Calculated properties

## AlClF on the Al-terminated (110) surface of Al₃Ta
rev-vdW-DF2 results
shortest Al–Ta bond length between adsorbate and surface: 2.63 Å
minimum Al-Al bond length between adsorbate and surface: 2.77 Å
shortest F–Al bond length between adsorbate and surface: 1.94 Å
Al–Cl bond distance in the adsorbate: 2.13 Å
Al–F bond distance in the adsorbate: 1.82 Å